Calculated properties

crystal & space group & functional & remark & average ε_∞ & mean long-wavelength refractive index & experiment \\
\hline
HfSSe & C2/m, No. 12 & PBE+D3(BJ) & doubtful & 10.83 & 3.291 & HfSSe (CdI2 type, P-3m1): electronic permittivity 9.8 (in the basal plane, 298 K, infrared reflectance) \\